{"compound": "amorphous Ga-Zn-O with Ga:Zn = 1:2", "system": "O vacancy (charge +1; the missing O was bonded to 1 Ga and 2 Zn; nearest metals Zn at 1.6 Å, Ga at 1.8 Å, Zn at 2.4 Å, Ga at 3.2 Å and Zn at 3.4 Å)", "method": "HSE06", "remark": "not checked against measurements; a learned potential made the glass", "energy above the average of the two neighbouring charge states (positive values indicate a form that is never stable) [eV]": 0.98}